NbVBr6 in Fm-3m by TM → magnetic moment per atom 0.25 Bohr magnetons per atom
LiNbRhTl in F4̄3m, #216 by MACE-MPA-0 (machine-learned potential) (remark: without LO-TO splitting) → ω_max(Γ) 389 cm^-1
I2Br in C2, -1% uniaxial strain along [100] by r2SCAN+D3(BJ) → d_max from I to its first coordination shell 2.882 angstrom
ordered MnHgSe₀.₅Te₁.₅ in P3m1, #156 by HSE06 → magnetic moment per atom 1.25 Bohr magnetons per atom
Pb₂AlNbO₆ in Fm3̄m, #225, +1.2% [110] uniaxial strain by HSE06 → volume per atom 12.1 Å^3/atom
Ti₂Co₄CuRh in P4/mmm, #123, P = 10 GPa by PBEsol → computed Eg 0.00 eV
Ti2AlN in P63/mmc, +0.8% uniaxial strain along [0001] by PBEsol → volume per atom 12.9 Å^3/atom
orthorhombic BeSiN₂ by HSE06+BSE → real part of the complex refractive index at 589 nm with excitonic effects 2.146